DFT results

formula & case & theory & remark & average interatomic distance in the bonds that stretch [angstrom] \\
\hline
amorphous SiO2 surface carrying 4.1 × 10¹⁴ OH/cm² & band of the Si-O stretch of O bonded to Hf and Si (mixed with the Si-O stretch of OH bonded to Si; the higher in wavenumber of 2 such; one mode per cell) at the reacting site after the step O-H* + O-Hf(C5H5)(NMe2)2* → (O)2Hf(C5H5)(NMe2)* + HNMe2 (earlier: HfCp(NMe2)3 binds at O-H and loses NMe2 as HNMe2), 1.5 nm² cell & PBEsol & one small patch, and a learned potential made the glass; the product may have lower forms & 1.629 \\